Calculated properties

Task: estimate the harmonic transition-state theory on optB88-vdW//rev-vdW-DF2 result for the reaction WOF2* → WF2* + O* on Si-terminated tetragonal WSi2(112) (remark: the same calculation in rev-vdW-DF2 missed its lab check on barriers).
Answer: log10 of the forward rate constant in s⁻¹ (200 °C) 6.2, log10 of the forward rate constant in s⁻¹ (300 °C) 7.4, log10 of the forward rate constant in s⁻¹ (400 °C) 8.2 and log10 of the reaction probability per collision from the gas (300 °C) 0.0

Task: estimate the LAK on r²SCAN geometries result for an O atom (bonded to 2 In and 1 Zn; 2.95 Å from the defect) at an O vacancy (charge 0; the missing O was bonded to 1 In, 1 Ga and 2 Zn; nearest metals Ga at 1.6 Å, Zn at 1.8 Å, In at 2.2 Å, Zn at 2.6 Å and Ga at 3.5 Å) in amorphous InGaZnO4 of low density (5.53 g/cm³) (remark: such values missed their lab check; a learned potential made the glass).
Answer: quadrupole coupling C_Q of ¹⁷O 4.55 MHz

Task: estimate the RPBE on r²SCAN geometries result for tin diffusing by the vacancy mechanism in CuAl2 (space group I4/mcm) (substitutional on the Al site, paired with V_Al) (remark: the same calculation in r2SCAN missed its lab check; an upper bound).
Answer: activation energy of diffusion at a fixed vacancy concentration 0.46 eV

Q: What does RPBE on r²SCAN+rVV10 geometries give for Sc adatom on free-standing 1L 1H-MoSe2 with a MoSe6 nanopore (one Mo and all six Se bonded to it absent) (remark: the same calculation in r2SCAN+rVV10 missed its lab check; includes a lasting relaxation of the sheet; the empty opening is metastable)?
A: The binding energy (at its deepest site, against the free atom, positive if bound) is 6.29 eV and the energy relative to an adatom on the pristine sheet (at its deepest site) is -4.99 eV.

Task: estimate the rev-vdW-DF2//r²SCAN+rVV10 result for the reaction N2H4 → NHNH2* + H* (dissociative adsorption) on Ru(0001), with a quarter layer of O in hcp hollows (2×2) (1.01 nm² cell) (remark: not checked against measurements).
Answer: adsorption energy before reaction (negative if bound) -1.66 eV, reaction energy (from the separated reactants to the product) -1.26 eV and reaction energy (from the separated reactants to the product, at the best site found) -2.09 eV

Q: What does PBEsol ΔSCF on r²SCAN+rVV10 geometries give for a Hf atom (in Cl3Hf; bonded to 3 Cl, and to 3 O of the surface) of the adsorbed product of the step O-H* + HfCl4 → O-HfCl3* + HCl on Si(111) with OH chemisorbed on all top-layer Si atoms, one per atom (areal coverage of 0.87 per square nanometer) (remark: its lab check passed, but had no case like this; an idealized termination; its calibration, in a metal, may not carry over; the product may have lower forms; less sure, as electrons probably drifted into a level that the hole pulls down; less sure for a transition metal in a compound)?
A: The core-level Hf 4f7/2 binding energy (from the vacuum level of the adsorbate-free surface, calibrated to one measured line) is 20.94 eV.

Task: estimate the DD-RSH-CAM result for iron in an interstitial position (Fe(i)) in B-Ta2O5 (space group C2/c).
Answer: distance from the Fe atom to its nearest neighbour, O (charge +6) 1.90 Å, distance from the Fe atom to its nearest neighbour, O (charge +3) 1.91 Å, distance from the Fe atom to its nearest neighbour, O (charge +2) 1.96 Å, distance from the Fe atom to its nearest neighbour, O (charge +1) 1.94 Å and distance from the Fe atom to its nearest neighbour, O (charge 0) 1.95 Å

Task: estimate the r²SCAN+rVV10 result for perovskite SrTiO3 with 3 Ba for Sr in 4 formula units (lowest arrangement found, (001) film at +1% biaxial strain, space group Pmm2) (remark: not checked against measurements; for one orientation of the dopants).
Answer: strain energy relative to the stress-free cell 4.1 meV per formula unit and mean in-plane stress (positive if tensile) 1.2 GPa

Q: What does ωB97X-D3(BJ) give for the gas-phase abstraction IrH(CO)4 + OH → Ir(CO)4 + H2O?
A: The activation entropy at 298 K and 1 bar (from separated reactants, doublet path) is -111.9 J/(mol K) and the zero-point contribution to the activation enthalpy (from separated reactants, doublet path) is 2.8 kJ/mol.

Q: What does scalar-relativistic r²SCAN give for an isolated system of one neutral scandium atom and one neutral indium atom (head-on impact, CM-frame energies, lowest electronic state obtained) (remark: not checked against measurements)?
A: The distance of closest approach (at 1000 eV) is 0.603 Å and the distance of closest approach (at 3000 eV) is 0.413 Å.

Q: What does RPBE on r²SCAN geometries give for an added Au atom in a-Ta75Si25 (relaxed from the largest voids, site-averaged) (remark: the same calculation in r2SCAN missed its lab check; a learned potential made the glass; single hops understate the barrier to diffusion)?
A: The barrier of the easiest single hop is 0.73 eV and the solution energy at the easiest hop's saddle (against bulk Au) is 2.19 eV.

Task: estimate the r²SCAN+rVV10 result for polar orthorhombic Hf0.5Zr0.5O2 (space group 29) with cation-site Ga at 6.25% and compensating O vacancies on 1.56% of the O sublattice (epitaxial constraint: polar phase (001), biaxial strain -3%, orientation of lowest energy for this phase, 1 SQS, Hf15Zr15Ga2O63) (remark: not checked against measurements).
Answer: shortest edge of the pseudocubic cell 4.876 Å, middle edge of the pseudocubic cell 5.086 Å and longest edge of the pseudocubic cell 5.301 Å

Task: estimate the RPBE//rev-vdW-DF2 result for the surface reaction AlH3I* + TiI3* → TiHI3* + AlH2I* on the Al-terminated γ-TiAl(110) surface (remark: this method puts whole depositions too far uphill; a bond is so stretched that an adsorbate may be little more than its pieces).
Answer: reaction energy (each species adsorbed separately) -0.19 eV

Task: estimate the rev-vdW-DF2 with spin-orbit coupling result for monolayer WSe2 on a polar monolayer of α-In2Se3-type In2S3 (2×2 on √3×√3 cells, rotated by 30°, the polar layer strained to fit, as the polar layer's dipole switches from away from WSe2 to toward it) (remark: not checked against measurements; rough, as the gap is nearly or fully closed).
Answer: change in the conduction band offset (WSe2's edge minus the polar layer's) -1.067 eV and change in the mean electrostatic potential at WSe2's atoms relative to the polar layer's 1.008 V

Task: estimate the PBEsol result for polar orthorhombic Hf0.5Zr0.5O2 (space group 29) with cation-site Gd at 18.8% and compensating O vacancies on 4.69% of the O sublattice (fully relaxed (zero stress), one Hf13Zr13Gd6O61 SQS realization, single ferroelectric domain, Voigt axes 1 ∥ long lattice vector and 3 ∥ P counted from fluorite) (remark: not checked against measurements; the polar phase is strongly distorted; a more distorted form of the stress-free polar phase is lower).
Answer: piezoelectric constant e33 -0.38 C/m², piezoelectric constant e31 0.52 C/m², piezoelectric constant e32 -0.35 C/m², piezoelectric constant e15 0.10 C/m² and piezoelectric constant e24 0.60 C/m²

Task: estimate the scalar-relativistic ωB97M-V result for an isolated system of one neutral nitrogen atom and one neutral bismuth atom (collision treated classically, repulsive wall only, lowest state found, as a function of relative translational energy) (remark: not checked against measurements).
Answer: momentum-transfer cross section (at 100 eV) 3.32 Å², momentum-transfer cross section (at 300 eV) 1.96 Å², momentum-transfer cross section (at 1000 eV) 0.981 Å² and momentum-transfer cross section (at 3000 eV) 0.461 Å²

Q: What does PBEsol give for the band of the Si-O stretch of O bonded to Mo and Si (mixed with the symmetric Mo-O stretch of O bonded to Mo and Si; one mode per cell) at the reacting site after the step O-H* + O-MoCl4* → (O)2MoCl3* + HCl (earlier: MoCl5 binds at O-H and loses Cl as HCl) on a-SiO2 (4.1 OH/nm²) (1.5 nm² per periodic cell) (remark: not checked against measurements; one small patch, and a learned potential made the glass; the product may have lower forms)?
A: The infrared intensity (per cell, field normal to the surface) is 470 km/mol.

Q: What does transition-state theory on rev-vdW-DF2//r²SCAN+rVV10 give for the reaction HfCl4 → HfCl3* + Cl* at a full inhibitor layer of acetic acid (bound by AcOH → C2H3O2* + ½ H2; 6.8 per nm²) on Co (0001), bare (surface cell area 1.47 nm², p = 10 Pa) (remark: not checked against measurements; from a constrained structure, not a true saddle; the inhibitors move aside, over an unknown barrier; the top may be a constrained point on the way into the layer; with estimated vibrations)?
A: The log10 of the rate constant of the reaction from the adsorbed state in s⁻¹ (250 °C) is 11.6.

Q: What does optB88-vdW//rev-vdW-DF2 give for the reaction Ti(CH3CH(CH3)O)4* + H* → Ti(CH3CH(CH3)O)3* + CH3CH(CH3)OH* on N/Ti-terminated TiN(100) (remark: the same calculation in rev-vdW-DF2 missed its lab check; the saddle is only one stage's, and another may be higher; DFT didn't follow the whole path)?
A: The activation barrier from the separately adsorbed reactants is 1.78 eV.

Task: estimate the B3LYP-D4/C-PCM result for the third transition state in the aqueous cleavage of the Si-O bond of Si(OSiH3)2(CH3)-OSiH3 (a cluster model of a low-k organosilicate) by HF with H3PO4 (3 further explicit waters, etchant at 1 mol/L, its parts already together, associative path; at this point: Si-O breaks).
Answer: Si-O distance (bond to the leaving group) 2.266 Å and magnitude of the imaginary frequency 65 cm-1

Q: What does r²SCAN-D4/SMD//B3LYP-D4 give for the Si-N cleavage reaction in the SiN_x wet etch by aqueous H3PO4 (model cluster Si(NH2)(OH)2-N(SiH3)2) (associative attack at 1 molar etchant, with 3 more water molecules included explicitly) (remark: this method missed its lab check)?
A: The Gibbs energy of the product complex relative to the separated reactants (25 °C) is -31.4 kJ/mol.

Task: estimate the DD-PBE0 on HSE06 geometries result for a hydrogen–hydrogen defect pair (H(i)–H(i)) in baddeleyite (ZrO2) (charge +1, spin 1/2, about C1 symmetry, nucleus: Zr with 7 O at 2.04 to 2.32 Å, 4.0 Å from the atom with the most spin) (remark: not checked against measurements; this charge is never the stable one).
Answer: quadrupole coupling eQVzz/h of ⁹¹Zr -28.2 MHz

Q: What does rev-vdW-DF2 give for Ta in place of one Ir atom 0.3 Å below the Al/Ir-terminated IrAl(110) surface?
A: The height of Ta above the clean surface's top atoms is -0.16 Å, the displacement of Ta from the lattice site is 0.09 Å, the distance from Ta to the nearest Ir is 2.64 Å, the distance from Ta to the nearest Al is 2.73 Å, the Bader charge of Ta is 0.83 e and the largest displacement of a host atom is 0.36 Å.

Q: What does RPBE//r²SCAN+rVV10 give for the reaction O-H* + Zr(NEtMe)4 → O-Zr(NEtMe)3* + HNEtMe (first ligand exchange) on hydroxylated α-Al2O3(0001), with 15.3 bridging OH per nm² (1.37 nm² cell) (remark: r2SCAN+rVV10 missed its lab check on barriers; includes a rearrangement after desorption)?
A: The overall barrier (largest rise from any state to a later one, desorption included) is 2.03 eV.

Task: estimate the ωB97M-V//ωB97X-D3(BJ) (ωB97X-V for some structures) result for the gas-phase oxidative addition Ru(PhEt) + SiH2Cl2 → Ru(SiH2Cl)(PhEt)Cl (PhEt: ethylbenzene) (remark: this method missed its lab check on transition metals' reaction enthalpies).
Answer: reaction enthalpy at 298 K -203.3 kJ/mol, Gibbs energy of reaction at 100 °C and 1 bar -131.0 kJ/mol, Gibbs energy of reaction at 200 °C and 1 bar -111.1 kJ/mol, Gibbs energy of reaction at 300 °C and 1 bar -91.4 kJ/mol and Gibbs energy of reaction at 400 °C and 1 bar -71.8 kJ/mol

Task: estimate the PBEsol ΔSCF on r²SCAN+rVV10 geometries result for a Cl atom (in Cl3Nb; bonded to Nb; Cl-Nb 2.31 Å) of reacted NbCl5 (split into Cl3Nb (on Al and Ru) and 2 × Cl (on Al and Ru)) on clean (110)-oriented RuAl surface (areal coverage of 1.00 per square nanometer) (remark: its lab check passed, but had no case like this; other products may be lower).
Answer: core-level Cl 2p3/2 binding energy (from the Fermi level, calibrated to one measured line) 198.37 eV

Task: estimate the DLPNO-CCSD(T)/CBS//B3LYP-D4 plus ωB97M-V/SMD solvation result for water attack on the SiN_x model cluster Si(NH2)(OH)2-NHSiH3 in the aqueous phase with rupture of the Si–N bond (pure water, 3 explicit water molecules added, via the associative pathway) (remark: this method missed its lab check).
Answer: Gibbs energy of the product complex relative to the separated reactants (25 °C) -30.9 kJ/mol

Q: What does transition-state theory on r²SCAN+rVV10 give for the reaction Ru(dmpd)2 → C14H21Ru* + H* (by C-H scission; Ru(dmpd)2 = bis(2,4-dimethylpentadienyl)ruthenium) on W (110), bare (surface cell area 1.13 nm², p = 10 Pa) (remark: this method missed its lab check on sticking probabilities; crowded by its periodic images; the adsorbed molecule has a nearly broken bond)?
A: The log10 of the net rate per site in s⁻¹, ignoring competing reactions (150 °C) is 4.2, the log10 of the net rate per site in s⁻¹, ignoring competing reactions (250 °C) is 4.1, the log10 of the net rate per site in s⁻¹, ignoring competing reactions (350 °C) is 4.1 and the log10 of the net rate per site in s⁻¹, ignoring competing reactions (450 °C) is 4.1.

Task: estimate the HSE06-D3(BJ)//r²SCAN+rVV10 result for the reaction Ga(OCH3)2* + F* → Ga vacancy + GaF(OCH3)2(g) at a top Ga atom (originally bonded to 3 F and 2 O) on fluorinated β-Ga2O3 (010) surface with an F coverage of 11.6 nm⁻² (1.37 nm² slab cell) (remark: not checked against measurements; the surface is metastable, as it has a lower form).
Answer: desorption energy of the etch product 5.13 eV

Task: estimate the r²SCAN+rVV10 result for the reaction [C2H5O]* + Ru(tmm)(CO)3 → [C2H5O]Ru(tmm)(CO)2* + CO (Ru(tmm)(CO)3 = tricarbonyl(trimethylenemethane)ruthenium) at a full inhibitor layer of ethanol (bound by EtOH + OH* → C2H5O* + H2O; 4.1 per nm²), less one molecule per cell, on amorphous TiO2 surface with an OH density of 4.1 nm⁻² (in-plane cell area 1.46 nm²) (remark: not checked against measurements; one patch of a glass that a learned potential made).
Answer: reaction energy (from the separated reactants to the adsorbed products) 0.32 eV and reaction energy (from the separated reactants to the separated products) 0.57 eV

Q: What does ωB97M-V//r²SCAN+rVV10 give for the reaction H* + Br* → HBr(g) (recombinative desorption) at the two atoms of one dimer (Si-H and Ge-Br) on otherwise hydrogen-terminated Si(001) 2x1 surface (in-plane supercell area 2.36 nm²) (remark: r2SCAN+rVV10 missed its lab check on barriers; the saddle may be that of another motion)?
A: The activation barrier is 2.53 eV, the reverse barrier (from the adsorbed products) is 0.01 eV and the overall barrier (largest rise from any state to a later one, desorption included) is 2.78 eV.

Q: What does LAK on r²SCAN geometries give for an O atom (bonded to 2 In and 2 Zn; 3.09 Å from the defect) at interstitial H (charge -1; as H on metal; nearest metals Zn at 1.7 Å, Zn at 1.8 Å, In at 2.2 Å, Zn at 3.3 Å and Zn at 3.3 Å) in amorphous indium-zinc oxide (1:1 In:Zn) (remark: such values missed their lab check; a learned potential made the glass; usually not the lowest form at this charge; includes a lasting rearrangement of the glass)?
A: The quadrupole coupling C_Q of ¹⁷O is 3.12 MHz.